Computed values

Calculations on Ca$_2$BiCrO$_6$ (space group No. 36) with r2SCAN+U yield a vibrational free energy at 50 K of 61 meV atom⁻¹, a vibrational free energy at 100 K of 59 meV atom⁻¹, a vibrational free energy at 200 K of 48 meV atom⁻¹, a vibrational free energy at 298 K of 29 meV atom⁻¹, a vibrational free energy at 600 K of -67 meV atom⁻¹ and a vibrational free energy at 1000 K of -250 meV atom⁻¹.